First-principles data

## a-In–Ga–Zn–O with cation ratio In:Ga:Zn = 3:2:1, H atom (of a hydroxyl; nearest O at 0.980 and 1.83 Å; its O has Zn at 2.00 Å (which has 4 O), In at 2.26 Å (5 O), In at 2.34 Å (6 O)) at interstitial H (charge -1; as a hydroxyl; nearest metals In at 2.4 Å, Zn at 2.4 Å, In at 2.5 Å, Ga at 2.6 Å and In at 3.1 Å)
HSE06 on r2SCAN geometries results
remark: such values missed their lab check, which had only other elements; a learned potential made the glass; metals trap two of the electrons, and in HSE06 such forms are almost never as stable as charge +1
quadrupole coupling C_Q of ²H: 0.251 MHz
field-gradient asymmetry η: 0.04

## amorphous Ga-Zn-O with Ga:Zn = 1:2, H atom (neighbours Ga at 1.73 Å (which has 4 O), Zn at 1.82 Å (3 O); nearest O at 2.55 and 2.92 Å) at an O vacancy holding one H (charge +1; as H on metal; the missing O was bonded to 2 Ga and 1 Zn; nearest metals Zn at 1.9 Å, Ga at 2.0 Å, Ga at 2.4 Å, Zn at 3.2 Å and Ga at 3.3 Å)
LAK on r2SCAN geometries results
remark: such values missed their lab check, which had only other elements; a learned potential made the glass; the sign means little, as η is near 1
quadrupole coupling C_Q of ²H: 0.038 MHz
field-gradient asymmetry η: 0.95

## amorphous In-Ga oxide (In:Ga = 1:1), H atom (of a hydroxyl; nearest O at 1.004 and 1.64 Å; its O has Ga at 1.94 Å (which has 4 O), In at 2.28 Å (6 O), In at 2.40 Å (4 O)) at interstitial H (charge -1; as a hydroxyl; nearest metals Ga at 2.3 Å, Ga at 2.6 Å, In at 2.6 Å, Ga at 2.6 Å and In at 2.7 Å)
HSE06 on r2SCAN geometries results
remark: such values missed their lab check, which had only other elements; a learned potential made the glass; metals trap two of the electrons, and in HSE06 such forms are almost never as stable as charge +1; includes a lasting rearrangement of the glass
quadrupole coupling C_Q of ²H: 0.181 MHz
field-gradient asymmetry η: 0.07

## a-In–Ga–Zn–O with cation ratio In:Ga:Zn = 4:1:1, H atom (neighbours Zn at 1.75 Å (which has 3 O), In at 1.84 Å (5 O); nearest O at 2.51 and 2.82 Å) at interstitial H (charge -1; as H on metal; nearest metals Zn at 1.8 Å, In at 1.8 Å, Zn at 3.2 Å, Ga at 3.4 Å and Ga at 3.7 Å)
LAK on r2SCAN geometries results
remark: such values missed their lab check, which had only other elements; a learned potential made the glass; usually not the lowest form at this charge; includes a lasting rearrangement of the glass
quadrupole coupling C_Q of ²H: 0.067 MHz
field-gradient asymmetry η: 0.19

## amorphous In-Zn-O with In:Zn = 1:5, H atom (neighbours Zn at 1.60 Å (which has 2 O), Zn at 1.79 Å (4 O), Zn at 2.22 Å (3 O); nearest O at 2.30 and 2.31 Å) at an O vacancy with one H 2.3 Å away (charge -1; as H on metal; the missing O was bonded to 1 In and 4 Zn; the metals nearest to the vacant site are Zn at 1.5 Å, Zn at 1.7 Å, Zn at 2.0 Å, Zn at 2.4 Å and In at 2.4 Å)
LAK on r2SCAN geometries results
remark: such values missed their lab check, which had only other elements; a learned potential made the glass; it may ionize in a larger cell; metals trap two of the electrons, and in HSE06 such forms are almost never as stable as charge +1
quadrupole coupling C_Q of ²H: 0.055 MHz
field-gradient asymmetry η: 0.42

## reduced-density amorphous InGaZnO4 (ρ = 4.75 g cm⁻³), H atom (neighbours Zn at 1.58 Å (which has 3 O); nearest O at 2.53 and 3.04 Å; H at 1.54 Å) at two interstitial H from a split H2 (charge 0; as one H on metal and a hydroxyl; the metals nearest to either H are Zn at 1.6 Å, Ga at 2.5 Å, Zn at 2.5 Å, Ga at 3.2 Å and In at 3.7 Å)
LAK on r2SCAN geometries results
remark: such values missed their lab check, which had only other elements; a learned potential made the glass
quadrupole coupling C_Q of ²H: 0.064 MHz
field-gradient asymmetry η: 0.21

## amorphous In-Zn-O with In:Zn = 5:1, H atom (of a hydroxyl; nearest O at 0.984 and 1.91 Å; its O has In at 2.23 Å (which has 6 O), In at 2.26 Å (5 O), In at 2.28 Å (5 O)) at interstitial H (charge +1; as a hydroxyl; nearest metals In at 2.4 Å, In at 2.6 Å, Zn at 2.8 Å, In at 2.8 Å and In at 2.8 Å)
LAK on r2SCAN geometries results
remark: such values missed their lab check, which had only other elements; a learned potential made the glass
quadrupole coupling C_Q of ²H: 0.239 MHz
field-gradient asymmetry η: 0.07

## a-In–Ga–Zn–O with cation ratio In:Ga:Zn = 1:3:2, H atom (of a hydroxyl; nearest O at 0.987 and 1.90 Å; its O has Zn at 2.08 Å (which has 4 O), Zn at 2.08 Å (4 O), In at 2.17 Å (6 O)) at interstitial H (charge +1; as a hydroxyl; nearest metals Zn at 2.5 Å, Zn at 2.5 Å, In at 2.6 Å, In at 2.7 Å and In at 2.8 Å)
HSE06 on r2SCAN geometries results
remark: such values missed their lab check, which had only other elements; a learned potential made the glass
quadrupole coupling C_Q of ²H: 0.230 MHz
field-gradient asymmetry η: 0.02

## amorphous form of Ga2O3, H atom (of a hydroxyl; nearest O at 1.003 and 1.61 Å; its O has Ga at 1.85 Å (which has 5 O), Ga at 2.01 Å (6 O)) at interstitial H (charge -1; as a hydroxyl; nearest metals Ga at 2.4 Å, Ga at 2.5 Å, Ga at 2.7 Å, Ga at 3.3 Å and Ga at 3.3 Å)
LAK on r2SCAN geometries results
remark: such values missed their lab check, which had only other elements; a learned potential made the glass; metals trap two of the electrons; includes a lasting rearrangement of the glass
quadrupole coupling C_Q of ²H: 0.178 MHz
field-gradient asymmetry η: 0.14

## a-In–Ga–Zn–O with cation ratio In:Ga:Zn = 2:1:3, H atom (neighbours In at 1.79 Å (which has 4 O), Zn at 1.84 Å (3 O); nearest O at 2.52 and 2.52 Å) at an O vacancy holding one H (charge -1; as H on metal; the missing O was bonded to 2 In and 2 Zn; nearest metals Zn at 1.7 Å, In at 1.8 Å, Zn at 2.0 Å, In at 2.4 Å and In at 3.5 Å)
r2SCAN results
remark: such values missed their lab check, which had only other elements; a learned potential made the glass; it may ionize in a larger cell; metals trap two of the electrons, and in HSE06 such forms are almost never as stable as charge +1
quadrupole coupling C_Q of ²H: 0.056 MHz
field-gradient asymmetry η: 0.45

## amorphous In-Ga oxide (In:Ga = 1:5), H atom (of a hydroxyl; nearest O at 0.996 and 1.62 Å; its O has Ga at 1.92 Å (which has 4 O), In at 2.24 Å (5 O)) at interstitial H (charge -1; as a hydroxyl; nearest metals Ga at 2.6 Å, In at 2.7 Å, Ga at 2.8 Å, Ga at 2.9 Å and Ga at 3.2 Å)
HSE06 on r2SCAN geometries results
remark: such values missed their lab check, which had only other elements; a learned potential made the glass; metals trap two of the electrons, and in HSE06 such forms are almost never as stable as charge +1; includes a lasting rearrangement of the glass
quadrupole coupling C_Q of ²H: 0.201 MHz
field-gradient asymmetry η: 0.10

## amorphous In-Ga-O with In:Ga = 3:1, H atom (of a hydroxyl; nearest O at 0.991 and 1.64 Å; its O has Ga at 1.88 Å (which has 5 O), In at 2.16 Å (6 O), In at 2.63 Å (6 O)) at interstitial H (charge -1; as a hydroxyl; nearest metals Ga at 2.3 Å, Ga at 2.4 Å, In at 2.8 Å, In at 3.0 Å and In at 3.1 Å)
r2SCAN results
remark: such values missed their lab check, which had only other elements; a learned potential made the glass; it may ionize in a larger cell; metals trap two of the electrons, and in HSE06 such forms are almost never as stable as charge +1
quadrupole coupling C_Q of ²H: 0.208 MHz
field-gradient asymmetry η: 0.09

## amorphous Ga-Zn-O with Ga:Zn = 1:1, H atom (of a hydroxyl; nearest O at 1.003 and 1.73 Å; its O has Ga at 1.88 Å (which has 4 O), Ga at 1.90 Å (4 O)) at interstitial H (charge +1; as a hydroxyl; nearest metals Ga at 2.4 Å, Ga at 2.5 Å, Zn at 2.8 Å, Zn at 2.8 Å and Ga at 3.0 Å)
HSE06 on r2SCAN geometries results
remark: such values missed their lab check, which had only other elements; a learned potential made the glass
quadrupole coupling C_Q of ²H: 0.188 MHz
field-gradient asymmetry η: 0.14

## amorphous Ga-Zn-O with Ga:Zn = 2:1, H atom (neighbours Ga at 1.52 Å (which has 3 O); nearest O at 2.54 and 2.80 Å) at an O vacancy holding one H (charge -1; as H on metal; the missing O was bonded to 3 Ga; nearest metals Ga at 1.6 Å, Ga at 1.7 Å, Ga at 2.2 Å, Zn at 3.3 Å and Ga at 3.5 Å)
LAK on r2SCAN geometries results
remark: such values missed their lab check, which had only other elements; a learned potential made the glass; metals trap two of the electrons
quadrupole coupling C_Q of ²H: 0.089 MHz
field-gradient asymmetry η: 0.02

## a-In–Ga–Zn–O with cation ratio In:Ga:Zn = 2:1:1, H atom (neighbours Zn at 1.66 Å (which has 4 O), In at 1.98 Å (5 O); nearest O at 2.42 and 2.48 Å) at an O vacancy holding one H (charge -1; as H on metal; the missing O was bonded to 1 In, 1 Ga and 1 Zn; nearest metals Ga at 1.5 Å, In at 1.8 Å, Zn at 2.1 Å, In at 3.6 Å and In at 3.6 Å)
LAK on r2SCAN geometries results
remark: such values missed their lab check, which had only other elements; a learned potential made the glass; it may ionize in a larger cell; metals trap two of the electrons, and in HSE06 such forms are almost never as stable as charge +1
quadrupole coupling C_Q of ²H: 0.045 MHz
field-gradient asymmetry η: 0.48

## amorphous Ga-Zn-O with Ga:Zn = 1:5, H atom (of a hydroxyl; nearest O at 0.972 and 2.93 Å; its O has Zn at 1.98 Å (which has 4 O), Zn at 1.98 Å (4 O), Zn at 2.15 Å (5 O)) at interstitial H (charge -1; as a hydroxyl; nearest metals Zn at 2.4 Å, Zn at 2.5 Å, Zn at 2.5 Å, Zn at 2.8 Å and Zn at 3.1 Å)
LAK on r2SCAN geometries results
remark: such values missed their lab check, which had only other elements; a learned potential made the glass; it may ionize in a larger cell; metals trap two of the electrons, and in HSE06 such forms are almost never as stable as charge +1
quadrupole coupling C_Q of ²H: 0.282 MHz
field-gradient asymmetry η: 0.03